Computed values

orthorhombic TiTaW2 [Cmm2] | EAM (force field) (remark: without LO-TO splitting) | highest zone-center phonon: 254 cm⁻¹